DFT results

lithium copper gallium selenide LiCuGa$_{2}$Se$_{4}$ (space group No. 121) | AM05 | mean electron mass 0.12 electron masses